Calculated properties

Calculations on a surface O atom (bonded to Ta, and to Si of the adsorbate; accepting an H bond from O; 1.2 Å below the adsorbate-free surface's top heavy atom) beside reacted SiCl4 (split into Cl3Si (on O) and Cl (with no bond to the surface)) on amorphous Ta2O5 with 4.7 OH per nm² (coverage 0.79 per nm²) with r2SCAN+rVV10 (remark: one small patch, and a learned potential made the glass; the surface is metastable, as it has a lower form; other products may be lower) yield a bond length d(O-Ta) of 1.99 Å, a bond length between surface O and adsorbate Si of 1.60 Å and a H···A distance as acceptor A in O–H···A of 2.17 Å.